Computed values

mBEEF predicts that In4Ag2Au in C2/m has a density of states within about 0.2 eV of the Fermi energy of 0.370 states/eV per atom.
PBEsol gives HfMg2AsO6 in R3 (remark: doubtful: the average over energy may be far from the value at the Fermi level itself, and can even change the other way) a density of states within about 0.2 eV of the Fermi energy of 0.347 states/eV per atom.
mBEEF gives Hf2O in P-3m1 a density of states within about 0.2 eV of the Fermi energy of 0.209 states/eV per atom and a mean magnitude of the group velocity on the Fermi surface of 7.060 10⁵ m/s.
MS-PBEl gives AgPt6Zr in P4/mmm (under biaxial strain of +2.4% in the (001) plane, other dimensions fixed) a density of states within about 0.2 eV of the Fermi energy of 0.904 states/eV per atom, an E_strained − E_unstrained of 27.00 meV/atom and a mean in-plane stress (negative in compression) of 10.77 GPa.
LAK predicts that AgMo3 in Pm-3n has a density of states within about 0.2 eV of the Fermi energy of 0.730 states/eV per atom.
r2SCAN gives Ti3Sc2N4 in P-3m1 (lattice fixed to that of Sc2Zr3N4) (remark: doubtful) a density of states within about 0.2 eV of the Fermi energy of 0.490 states/eV per atom.
r2SCAN gives LiRuPb2O6 in R3 a density of states within about 0.2 eV of the Fermi energy of 0.179 states/eV per atom and a spin polarisation in the vicinity of the Fermi level of -36.62 %.
PBEsol gives CuNpPO in P4/nmm (under uniaxial strain of +0.8% in the [001] direction) a density of states within about 0.2 eV of the Fermi energy of 1.361 states/eV per atom, a spin polarisation in the vicinity of the Fermi level of 94.91 %, a maximum spin magnetic moment on a single atom of 2.686 μB, an E_strained − E_unstrained of 0.346 meV/atom and a uniaxial normal stress (compression negative) of 1.129 GPa.
MS-PBEl gives CaMoMnP2 in I-4m2 (on the lattice of CaCrMnP2) a density of states within about 0.2 eV of the Fermi energy of 0.496 states/eV per atom, a spin polarisation in the vicinity of the Fermi level of 4.89 % and a maximum spin magnetic moment on a single atom of 2.485 μB.
SCAN gives cubic LaTiO3 in Pm-3m a density of states within about 0.2 eV of the Fermi energy of 0.405 states/eV per atom.
LDA gives CrMoN2 in P4/mmm (at 3 GPa) a density of states within about 0.2 eV of the Fermi energy of 0.762 states/eV per atom, a mean magnitude of the group velocity on the Fermi surface of 3.787 10⁵ m/s, a spin polarisation in the vicinity of the Fermi level of 11.59 % and a maximum spin magnetic moment on a single atom of 1.906 μB.
MS0 gives Ga2As2Se3Te3 in P2/m (under uniaxial strain of +1% in the [010] direction) a density of states within about 0.2 eV of the Fermi energy of 0.330 states/eV per atom.
HSE06 predicts that Nb2TaSiGe5 in C2 (-2.4% biaxial strain in the (001) plane) has a density of states within about 0.2 eV of the Fermi energy of 0.314 states/eV per atom, an E_strained − E_unstrained of 23.02 meV/atom and a mean in-plane stress (negative in compression) of -10.37 GPa.
r2SCAN+SOC gives Sc4CdCu2Zn in R-3m a density of states within about 0.2 eV of the Fermi energy of 0.714 states/eV per atom.
PBEsol gives BiY4SbS4 in P4/mmm a density of states within about 0.2 eV of the Fermi energy of 0.526 states/eV per atom.
HSE06 gives Sc5Sb4Se in I4/m (under uniaxial strain of +1.5% in the [100] direction) a density of states within about 0.2 eV of the Fermi energy of 0.207 states/eV per atom.
r2SCAN+D3(BJ) predicts that Ta2SnS4Se2 in P3m1 (-1.2% biaxial strain in the (0001) plane) has a density of states within about 0.2 eV of the Fermi energy of 0.656 states/eV per atom, an E_strained − E_unstrained of 4.521 meV/atom and a mean in-plane stress (negative in compression) of -2.524 GPa.
rMS-RPBEl predicts that FeI3 in P6_3/mcm (lattice fixed to that of RuI3) (remark: doubtful) has a density of states within about 0.2 eV of the Fermi energy of 0.745 states/eV per atom.
r2SCAN gives Sn4N in Cmce a density of states within about 0.2 eV of the Fermi energy of 0.371 states/eV per atom.
PBEsol gives AlV3 in P6_3/mmc a density of states within about 0.2 eV of the Fermi energy of 1.545 states/eV per atom.
HSE06 gives Pd2RuV in P4/mmm a density of states within about 0.2 eV of the Fermi energy of 0.554 states/eV per atom and a mean magnitude of the group velocity on the Fermi surface of 4.863 10⁵ m/s.
SCAN predicts that SnY3N in Pm-3m (remark: doubtful) has a density of states within about 0.2 eV of the Fermi energy of 0.561 states/eV per atom.
LDA predicts that Sn5Ga3 in Pmmm (remark: doubtful) has a density of states within about 0.2 eV of the Fermi energy of 0.420 states/eV per atom.
vdW-DF-cx gives CsCl-type CdO (P = 6 GPa) a density of states within about 0.2 eV of the Fermi energy of 0.253 states/eV per atom and a mean magnitude of the group velocity on the Fermi surface of 1.647 10⁵ m/s.
PBEsol gives LaYBiO2 in P4/mmm a density of states within about 0.2 eV of the Fermi energy of 0.136 states/eV per atom.
r2SCAN gives B4N2AsSb in P-4m2 a density of states within about 0.2 eV of the Fermi energy of 0.120 states/eV per atom.
r2SCAN gives PbHf3O in Cmcm (under biaxial strain of -3% in the (010) plane, other dimensions fixed) a density of states within about 0.2 eV of the Fermi energy of 0.463 states/eV per atom and a mean in-plane stress (negative in compression) of -10.37 GPa.
r2SCAN gives RhCs2Cl5 in P4/mmm a density of states within about 0.2 eV of the Fermi energy of 0.630 states/eV per atom and a maximum spin magnetic moment on a single atom of 0.221 μB.
r2SCAN predicts that InAg3AuNi in P-6m2 (lattice fixed to that of NiAuCu3In) has a density of states within about 0.2 eV of the Fermi energy of 0.306 states/eV per atom.
PBEsol predicts that HgZn3Ca3 in Imm2 has a density of states within about 0.2 eV of the Fermi energy of 0.730 states/eV per atom.
HISS+SOC predicts that ScTa2Al4 in I4/mmm (on the lattice of ScTa2Ga4) has a density of states within about 0.2 eV of the Fermi energy of 0.243 states/eV per atom.
rev-vdW-DF2 predicts that Ti2Se5S in Pm has a density of states within about 0.2 eV of the Fermi energy of 0.188 states/eV per atom.